* gaseous Me2SO⁺, doublet, cation of: dimethyl sulfoxide: ωB97X-D3(BJ) Hirshfeld group charge of each CH3 0.28 e, Hirshfeld atomic charge of S 0.54 e, Hirshfeld atomic charge of O -0.10 e, ρ_spin per CH3 group (Hirshfeld) 0.08, Hirshfeld spin population on the S atom 0.38, Hirshfeld spin population on the O atom 0.46
* gaseous PhNMe2⁺, doublet, cation of: N,N-dimethylaniline: ωB97X-D3(BJ) Hirshfeld group charge of each CH3 0.23 e, Hirshfeld atomic charge of N 0.03 e, charge from Hirshfeld population analysis on the C atom with no H attached 0.08 e, lowest sum of Hirshfeld atomic charges over one CH group 0.07 e, max. signed Hirshfeld charge on one CH group 0.12 e, ρ_spin per CH3 group (Hirshfeld) 0.05
* gaseous iPr-fmd⁻, singlet, anion of: the neutral radical of the N,N'-diisopropylformamidinato ligand: ωB97X-D3(BJ) Hirshfeld group charge of each CH3 -0.07 e, lowest sum of Hirshfeld atomic charges over one CH group -0.03 e, max. signed Hirshfeld charge on one CH group 0.01 e, lowest N Hirshfeld atomic charge -0.36 e, maximum Hirshfeld partial charge among the N atoms -0.32 e
* gaseous triaz⁻, singlet, anion of: the neutral radical of the 1,3-diisopropyltriazenido ligand: ωB97X-D3(BJ) Hirshfeld group charge of each CH3 -0.06 e, Hirshfeld group charge of each CH -0.04 e, lowest N Hirshfeld atomic charge -0.29 e, maximum Hirshfeld partial charge among the N atoms -0.12 e
* gaseous C2H6⁺, doublet, cation of: ethane: ωB97X-D3(BJ) Hirshfeld group charge of each CH3 0.50 e, ρ_spin per CH3 group (Hirshfeld) 0.50
* gaseous (SiMeCl2)2⁻, doublet, anion of: 1,1,2,2-tetrachloro-1,2-dimethyldisilane: ωB97X-D3(BJ) Hirshfeld group charge of each CH3 -0.15 e, Hirshfeld net atomic charge on each silicon 0.15 e, lowest Cl Hirshfeld atomic charge -0.29 e, maximum Hirshfeld partial charge among the Cl atoms -0.21 e, ρ_spin per CH3 group (Hirshfeld) 0.02, Hirshfeld Nα − Nβ for each Si atom 0.33
* gaseous n-C4H10, name: butane: ωB97X-D3(BJ) Hirshfeld group charge of each CH3 0.00 e, Hirshfeld group charge of each CH2 0.00 e
* gaseous OSiMe3⁻, singlet, anion of: trimethylsiloxyl radical: ωB97X-D3(BJ) Hirshfeld group charge of each CH3 -0.22 e, Hirshfeld atomic charge of Si 0.29 e, Hirshfeld atomic charge of O -0.65 e